Calculations on ZrNb2Ir [F-43m, cubic] with r²SCAN yield a shear modulus of 74.6 GPa, an elastic modulus of 199 GPa, a Poisson ratio (ν) of 0.33, a crystallographic density D_x of 11.1 g cm⁻³, a hydrostatic bulk modulus of 198 GPa and a universal elastic anisotropy index of 0.29.
With r2SCAN+rVV10, we obtain for La6SbS5 [C2/m] a shear modulus of 42.0 GPa, an elastic modulus of 107 GPa, a Poisson ratio (ν) of 0.28, a crystallographic density D_x of 5.76 g cm⁻³, a hydrostatic bulk modulus of 79.8 GPa and a universal elastic anisotropy index of 2.0.
Calculations on MnRh4Al5 [P4/mmm, tetragonal] with r²SCAN yield a shear modulus of 104 GPa, an elastic modulus of 261 GPa, a Poisson ratio (ν) of 0.25, a crystallographic density D_x of 7.49 g cm⁻³, a hydrostatic bulk modulus of 175 GPa and a universal elastic anisotropy index of 0.37.
Calculations on Ba4Rh2AgZn [P-6m2, hexagonal] with r2SCAN+rVV10 yield a shear modulus of 4.7 GPa, an elastic modulus of 13.2 GPa, a Poisson ratio (ν) of 0.40, a crystallographic density D_x of 5.17 g cm⁻³, a hydrostatic bulk modulus of 18.2 GPa and a universal elastic anisotropy index of 8.3.
Calculations on CoSn2 [I4/mcm, tetragonal] with r²SCAN yield a shear modulus of 66.1 GPa, an elastic modulus of 164 GPa, a Poisson ratio (ν) of 0.24, a crystallographic density D_x of 9.04 g cm⁻³, a hydrostatic bulk modulus of 104 GPa and a universal elastic anisotropy index of 0.19.
With r2SCAN+U, we obtain for La3CeO6 [R-3, rhombohedral] a shear modulus of 42.4 GPa, an elastic modulus of 114 GPa, a Poisson ratio (ν) of 0.34, a crystallographic density D_x of 5.93 g cm⁻³, a hydrostatic bulk modulus of 119 GPa and a universal elastic anisotropy index of 0.28.
With r²SCAN, we obtain for Ni4Sb3Te5 [R3, rhombohedral] a shear modulus of 47.3 GPa, an elastic modulus of 119 GPa, a Poisson ratio (ν) of 0.26, a crystallographic density D_x of 8.03 g cm⁻³, a hydrostatic bulk modulus of 83.9 GPa and a universal elastic anisotropy index of 0.13.
Calculations on Y3MgAg [Cmcm] with r²SCAN yield a shear modulus of 25.2 GPa, an elastic modulus of 64.8 GPa, a Poisson ratio (ν) of 0.28, a crystallographic density D_x of 4.85 g cm⁻³, a hydrostatic bulk modulus of 49.9 GPa and a universal elastic anisotropy index of 0.51.
With r²SCAN, we obtain for TlF3 [Pnma, orthorhombic] a shear modulus of 34.7 GPa, an elastic modulus of 90.0 GPa, a Poisson ratio (ν) of 0.30, a crystallographic density D_x of 8.67 g cm⁻³, a hydrostatic bulk modulus of 65.2 GPa and a universal elastic anisotropy index of 1.9. In the lab, it shows a density of 8.65 g/cm³ (orthorhombic).
Calculations on Ca3In2Al [Cmmm, orthorhombic] with r²SCAN yield a shear modulus of 23.8 GPa, an elastic modulus of 59.2 GPa, a Poisson ratio (ν) of 0.24, a crystallographic density D_x of 3.81 g cm⁻³, a hydrostatic bulk modulus of 38.6 GPa and a universal elastic anisotropy index of 3.5.
Calculations on triclinic IrTe2 [P-1] with r2SCAN+rVV10 yield a shear modulus of 34.7 GPa, an elastic modulus of 87.7 GPa, a Poisson ratio (ν) of 0.26, a crystallographic density D_x of 10.2 g cm⁻³, a hydrostatic bulk modulus of 54.1 GPa and a universal elastic anisotropy index of 1.4. Measurements on IrTe2 (P-3m1) find a density of 10.3 g/cm³ (X-ray density) and a bulk modulus of 132 GPa.
Calculations on La3Pd2Sn4 [C2/m, monoclinic] with r²SCAN yield a shear modulus of 31.5 GPa, an elastic modulus of 82.6 GPa, a Poisson ratio (ν) of 0.31, a crystallographic density D_x of 7.64 g cm⁻³, a hydrostatic bulk modulus of 72.7 GPa and a universal elastic anisotropy index of 1.2.